Q: What does LAK on r2SCAN geometries give for a Zn atom (with a share of the trapped electrons; neighbours O at 1.93, 2.03 and 2.07 Å; nearest metal Zn at 2.40 Å; 1.83 Å from the defect) at an O vacancy (charge 0; the missing O was bonded to 1 Ga and 3 Zn; nearest metals Zn at 1.7 Å, Zn at 1.8 Å, Zn at 1.9 Å, Ga at 3.0 Å and Zn at 3.2 Å) in gallium zinc oxide (amorphous, 1 Ga per 2 Zn) (remark: such values missed their lab check; a learned potential made the glass; includes a lasting rearrangement of the glass; the sign means little, as η is near 1)?
A: The quadrupole coupling C_Q of ⁶⁷Zn is -19.0 MHz and the field-gradient asymmetry η is 0.99.